t-O₂Zr, (100)-oriented surface, 9.0 Å thick | revTPSS | theoretical band gap: 3.16 eV; vs measured: bulk O2Zr (tetragonal, P42/nmc): band gap = 5.8 eV
Fe₂O₃Sr (Cmmm, orthorhombic) | PBEsol | average volume per atom: 12.7 A^3/atom
GeSiN2O (P21), (001) surface, 9.7 Å film | PBE | average nearest-neighbor distance: 1.709 Å | height difference between the highest and lowest nuclei in the film: 8.004 Å | minimum nearest-neighbour distance: 1.668 Å
Bi2Te3-type In2Te3 (R-3m), (11-20) surface, 4.3 Å film | PBEsol | VBM depth below vacuum: 5.33 eV
Fe₄Ni (Fmmm, orthorhombic) | PET-OMat-S (machine-learned potential) | average volume per atom: 11.4 A^3/atom
SSeW (C2/m, monoclinic) | PBE+D3(BJ) | E_f: -0.76 eV per atom
zinc-blende HgTe, (110)-oriented surface, 11.5 Å thick | PBE | VBM depth below vacuum: 4.81 eV; vs measured: HgTe (F-43m): ionisation energy = 5.5 eV (photoelectric threshold)
ordered Cd₀.₂₅Zn₀.₇₅S (P3m1, trigonal), neutral cadmium vacancy, relative to the pure elements, supercell of 32 atoms | PBEsol | formation energy E_f: 3.35 eV
pyrochlore O₇Sn₂Ta₂ | SevenNet-0 (machine-learned potential) | E_f: -2.25 eV per atom
GaO₆Sc₃ (R3̄, rhombohedral) | AM05 | theoretical largest gap near E_F: 4.235 eV | theoretical energy separation between the highest filled and lowest empty states: 4.235 eV
3R-TaS2 (R3m), sheet, 1 layer | rev-vdW-DF2 | near-Fermi-level density of states (DOS, window half-width ≈ 0.2 eV): 0.791 states/eV per atom
2H-SZn, (112̄0)-oriented surface, 3.8 Å thick | PBE | E_vac − E_CBM: 3.23 eV; vs measured: SZn (zincblende, F-43m): electron affinity = 3.9 eV
Bi₃SbSe₃Te₃, tin substituting for bismuth (site 1 of 3) in a sheet, 1 in every 6 substituted | PBE+D3 (remark: doubtful: it includes the strain energy of another functional's geometry) | substitution energy: 0.19 eV
CHfNTi (P4mm, tetragonal), zirconium substituting for hafnium (next to 4 C and 2 N), Zr doping level: 25% | PBEsol | near-Fermi-level density of states (DOS, window half-width ≈ 0.4 eV): 0.264 states/eV per atom
InAgTe2 (P-421m), (100) surface, 11.0 Å film | PET-OMat-S (machine-learned potential) | surface energy: 0.11 J/m^2
AsCoLi (P4/nmm, tetragonal), (001)-oriented surface, 12.1 Å thick | r2SCAN | average nearest-neighbor distance: 2.440 Å | height difference between the highest and lowest nuclei in the film: 9.950 Å | minimum nearest-neighbour distance: 2.317 Å
zinc-blende MgSe (F-43m), (110) surface, 4.2 Å film | PBE | VBM depth below vacuum: 6.60 eV
InP (I4̄m2, tetragonal), carbon substituting for phosphorus, -1.5% (001) epitaxial strain, dopant fraction 1/16 | PBE | cell parameter a: 4.147 Å | cell parameter along the c axis: 5.941 Å | average bond length at the dopant site (4 nearest neighbors): 2.231 Å | volumetric strain based on volume per atom: -1.859 %
Ga4AlAs4Sb (P1), neutral Sb-on-Ga antisite (site 1 of 4), 30-atom cell, from the pure elements | r2SCAN (remark: doubtful: it includes the strain energy of another functional's geometry) | formation energy E_f: 2.58 eV
O₄Sn₃Zn (Amm2, orthorhombic), 2D sheet, 1-layer | PBE+D3(BJ) | cleavage energy E_cl: 0.43 J/m^2
filled skutterudite EuOs₄Sb₁₂, neutral osmium vacancy, relative to the pure elements, supercell of 34 atoms | MACE-MPA-0 (machine-learned potential) | formation energy E_f: 1.15 eV
O₄SiTi (Pmn2₁, orthorhombic) | r2SCAN (remark: doubtful: it includes the strain energy of another functional's geometry) | E_f: -3.06 eV per atom
monoclinic WO3 (P21/c), neutral O vacancy (site 1 of 6), 32-atom cell | PBEsol (remark: doubtful: the result may have an error that comes from the set-up or the analysis) | mean outward NN displacement Δr around the defect: 0.306 Å
GeSiW (Cmmm, orthorhombic), gallium substituting for silicon, 1 in every 12 substituted | LDA | near-Fermi-level density of states (DOS, window half-width ≈ 0.4 eV): 0.207 states/eV per atom
Cd₃HgS₃Se (P3m1, trigonal), neutral selenium self-interstitial, relative to the pure elements, supercell of 32 atoms | PBEsol | formation energy E_f: 1.39 eV
AsO₈PSc₂ (I4̄m2, tetragonal) | r2SCAN | E_f: -2.82 eV per atom
Zr2TiGeO8 (Pmmm), F substituting for O (next to 2 Ge and 1 Zr), 1 in 24 | SevenNet-0 (machine-learned potential) | substitution energy: -0.78 eV
ordered MoSe₁.₂₅S₀.₇₅ (Cm, monoclinic), 2D sheet, 2-layer stack | HSE06@PBE (remark: doubtful) | VBM depth below vacuum: 5.19 eV
MoS₂Se₂Ta (P6̄m2, hexagonal), neutral tantalum vacancy, biaxial ε_∥ = -3%, (0001) plane in the ordered lattice's basis, cell size 24 atoms | r2SCAN+rVV10 | near-Fermi-level density of states (DOS, window half-width ≈ 0.4 eV): 0.206 states/eV per atom
wurtzite CdSe (P6₃mc, hexagonal) | PBEsol | theoretical band gap: 0.67 eV; vs measured: band gap = 1.7 eV (hexagonal)
Al₄CuRu (I422, tetragonal), neutral hydrogen interstitial, 24 atoms/cell | r2SCAN (remark: doubtful: the cells may differ in a second way, such as a distortion that only some of them made, so their differences needn't come from the stated change) | max. displacement of host atoms: 0.278 Å
GaInSSe (P3m1, trigonal), chlorine substituting for sulfur (next to 3 In), 1 in every 8 substituted | PBE+D3(BJ) | cell parameter a: 3.822 Å | cell parameter along the c axis: 16.21 Å | average bond length at the dopant site (3 nearest neighbors): 2.723 Å | volumetric strain based on volume per atom: 0.543 %